Computed values

Within PBEsol, SrRhSn (P4/nmm) (+1% uniaxial strain along [110]) is found to have a calculated band gap of 0.00 eV. Within LDA, ZrV₂C₂ (R3̄m, no. 166) (on the lattice of TaV2C2) is found to have an electronic DOS in a window of about ±0.2 eV centered on the Fermi energy of 0.517 states/eV per atom. Sc₂RhZn₃ (R3̄m, no. 166) was studied in PET-OMat-S (machine-learned potential) (remark: without LO-TO splitting), where its top zone-centre optical mode equals 284 cm⁻¹. CuAl (Pm3̄m, no. 221) (+2.4% biaxial strain in the (001) plane) was studied in HSE06 (remark: without LO-TO splitting), where its top zone-centre optical mode equals 242 cm⁻¹. L21 VRu₂Si (at 10 GPa) was studied in PBEsol+DMFT (remark: not the ground state), where its largest long-lived d-shell local moment in the paramagnetic state equals 0.680 μB, its instantaneous d-shell moment (maximum over sites) equals 1.894 μB and its effective mass enhancement equals 1.661. Sc2NiPd (P4/mmm) was studied in MACE-MPA-0 (machine-learned potential), where its cell volume per atom equals 17.0 Å3/atom. RbZnSb (P-6m2) was studied in TASK, where its average electron effective mass equals 0.08 mₑ. Within r2SCAN, BaSrNi₂Ru₂Ge₄ (C222, no. 21) is found to have a lowest optical phonon frequency at Γ (imaginary shown as negative) of 92.52 cm⁻¹.